At the LAK with a full core hole on r²SCAN geometries level, an O atom (neighbours Ga at 1.90 Å (which has 4 O), In at 2.13 Å (5 O), In at 2.23 Å (6 O), In at 2.43 Å (6 O)) in low-density a-InGaZnO4 model with ρ = 4.75 g·cm⁻³ (defect-free, quenched sample 8, rearranged to a lower-energy structure, broadened by 1 eV, energy axis aligned to the experimental ZnO peak) (remark: such values missed their lab check; a learned potential made the glass) shows an O K-edge onset energy (σ = 0.25 Mb) of 531.85 eV, an absorption-weighted mean photon energy ⟨E⟩ at the O K edge from 528 to 548 eV of 538.47 eV, an oxygen K-edge absorption peak energy (1st of 3 peaks) of 534.4 eV, a photon energy of O K-edge absorption peak 2 of 3 of 540.0 eV and an energy position of peak 3 of 3 in the O K-edge absorption spectrum of 546.2 eV.